* Ca5Ir3S9O3 [P-62m]: PBEsol mass density 4.745 g cm⁻³, average nearest-neighbor distance 2.305 Å, a-axis lattice constant 11.34 Å, lattice constant c 3.497 Å, avg. NN distance (O) 2.170 Å, avg. NN distance (S) 2.329 Å
* HfCr3Zn2N2 [Cm]: r²SCAN mass density 8.131 g cm⁻³, average nearest-neighbor distance 2.191 Å, a-axis lattice constant 27.01 Å, cell length b 2.979 Å, lattice constant c 5.097 Å, cell angle beta (conventional cell) 100.7 °
* Cu12AlGe3 [Im-3m]: r²SCAN mass density 8.483 g cm⁻³, average nearest-neighbor distance 2.584 Å, a-axis lattice constant 7.334 Å, mean interatomic distance between germanium and its 12 nearest neighbouring atoms 2.596 Å, mean interatomic distance between aluminum and its 12 nearest neighbouring atoms 2.582 Å
* Sc6Zn2Cd3Si [Amm2]: r²SCAN mass density 5.304 g cm⁻³, average nearest-neighbor distance 2.892 Å, a-axis lattice constant 6.849 Å, cell length b 4.805 Å, lattice constant c 14.57 Å, mean interatomic distance between zinc and its 8 nearest neighbouring atoms 2.968 Å
* TaV2Ni6Zn3 [Cmmm]: r²SCAN mass density 9.587 g cm⁻³, average nearest-neighbor distance 2.505 Å, a-axis lattice constant 3.694 Å, cell length b 11.13 Å, lattice constant c 7.001 Å, mean interatomic distance between vanadium and its 12 nearest neighbouring atoms 2.584 Å
* Sc6O5 [C2/m]: r²SCAN mass density 4.368 g cm⁻³, average nearest-neighbor distance 2.204 Å, a-axis lattice constant 5.471 Å, cell length b 9.444 Å, lattice constant c 5.463 Å, cell angle beta (conventional cell) 109.6 °
* ordered Ga0.75Al0.25P0.5Sb0.125As0.375 [Cm]: HSE06 mass density 4.396 g cm⁻³, average nearest-neighbor distance 2.400 Å, a-axis lattice constant 13.06 Å, cell length b 7.933 Å, lattice constant c 9.473 Å, cell angle beta (conventional cell) 133.5 °
* Ba4S3O [P-43m]: PBEsol mass density 3.721 g cm⁻³, average nearest-neighbor distance 2.744 Å, a-axis lattice constant 6.658 Å, mean interatomic distance between oxygen and its 4 nearest neighbouring atoms 2.595 Å, mean interatomic distance between sulfur and its 4 nearest neighbouring atoms 2.991 Å
* ordered In0.1Ga0.7Al0.2As0.2Sb0.8 [Pm]: r²SCAN mass density 5.208 g cm⁻³, average nearest-neighbor distance 2.604 Å, a-axis lattice constant 7.481 Å, cell length b 4.319 Å, lattice constant c 17.75 Å, cell angle beta (conventional cell) 98.03 °
* MoWCoNi2Si4 [Cm]: r²SCAN mass density 7.548 g cm⁻³, average nearest-neighbor distance 2.331 Å, a-axis lattice constant 13.38 Å, cell length b 3.687 Å, lattice constant c 5.580 Å, cell angle beta (conventional cell) 114.6 °
* ordered W2SnTe0.5S3.5Se2 [P1]: rev-vdW-DF2 mass density 7.030 g cm⁻³, average nearest-neighbor distance 2.482 Å, a-axis lattice constant 6.634 Å, cell length b 7.272 Å, lattice constant c 9.556 Å, mean interatomic distance between sulfur and its 3 nearest neighbouring atoms 2.538 Å
* Mn8FeNi3As4 [P-43m]: PBEsol mass density 8.749 g cm⁻³, average nearest-neighbor distance 2.454 Å, a-axis lattice constant 5.691 Å, mean interatomic distance between iron and its 8 nearest neighbouring atoms 2.447 Å, mean interatomic distance between nickel and its 8 nearest neighbouring atoms 2.470 Å